| Formula | Symmetry | Theory | Remark | Formation energy [eV per atom] |
|---|---|---|---|---|
| HfS3Zr | C2/m | MS-PBEl | doubtful: it includes the strain energy of another functional's geometry | -1.6 |